Computed values

We ran HSE06+D3(BJ) on rhombohedral BiSbAs2 (R3m) and found that its computed E_g is 0.0 eV. We ran DFT (r2SCAN) on tetragonal YPt4CuGa2 (P4/mmm) (at the lattice parameters of YRh4CuGa2) and found that its electronic density of states near the Fermi level (within about 0.2 eV) is 0.502 states/eV per atom. We ran DFT (r2SCAN) on monoclinic KNaLi2Be4Sb3P (Cm) (remark: doubtful) and found that its orientationally averaged effective hole mass (harmonic average) is 0.303 m0. We ran SevenNet-0 (machine-learned potential) on Cr5Al4Si (P4/mmm) and found that its G_H is 66.89 GPa, its E_Hill is 179.3 GPa, its C11 is 258.6 GPa, its C12 is 149.1 GPa, its C13 is 154.6 GPa and its C33 is 253.0 GPa. When c-boron arsenide is calculated with hybrid DFT (HSE06), the computed E_g is 1.8 eV. Measurements on it find a band gap of 1.8 eV (approximate value). When Ca2IrCdC (P4/mmm) is calculated with PET-OMat-S (machine-learned potential) (remark: without LO-TO splitting), the top zone-centre optical mode is 739 cm⁻¹. When stannite-type Cu2CoGeSe4 (at the lattice parameters of Cu2CoSnSe4) is calculated with hybrid DFT (HSE06), the computed E_g is 0.6 eV. When Zr4NiCu (Cmmm) is calculated with optPBE-vdW, the electronic density of states near the Fermi level (within about 0.2 eV) is 0.774 states/eV per atom. When SrLu2O4 (Fd-3m) is calculated with DD-RSH-CAM, the computed minimum direct band gap is 6.862 eV. When Rb2AgTlI4 (P2/m) (on the lattice of Rb2KTlI4) is calculated with hybrid DFT (HSE06), the mean distance to the closest neighbouring atom is 3.315 angstrom and the average of the 6 shortest interatomic distances from the Ag site is 3.388 angstrom. We ran r2SCAN+D3(BJ)-ATM on ilmenite-type calcium stannate (under uniaxial strain of -3% in the [11-20] direction, other dimensions fixed) and found that its strain energy per atom is 9.822 meV/atom and its σ_uniaxial (tensile > 0) is -7.968 GPa. When rhombohedral In3Al2P3As2 (R3m) (under an applied pressure of 1.5 GPa) is calculated with PBE0, the average volume per atom is 24 Å³ per atom.